DFT results

formula & case & method & remark & distance between S and its 3 nearest B neighbours [angstrom] & distance between S and its 4th closest B neighbour [angstrom] \\
\hline
zinc-blende boron monoarsenide & S-for-As substitution (S_{As}), charge-neutral, 1 unpaired spin & hybrid DFT (HSE06) & from a small supercell, whose images affect the defect strongly & 1.95 & 2.55 \\